Calculated properties

Q: What does r²SCAN give for a sheet of In6Ga2Se6TeS?
A: The ΔE_mix vs. isostructural 2D In₃GaSe₃S and 2D In₃GaSe₃Te is -1.289 meV per atom.